{"formula": "SrAgSF", "sg": "P4/nmm", "case": "(100) surface, 4.0 Å film", "xc": "rev-vdW-DF2", "remark": "doubtful: it includes the strain energy of another functional's geometry", "surface energy γ [J/m²]": 0.77}
{"formula": "VTiSi2", "sg": "Cmmm", "case": "(010) surface, 4.2 Å film", "xc": "LDA", "remark": "doubtful: it includes the strain energy of another functional's geometry", "surface energy γ [J/m²]": 1.54}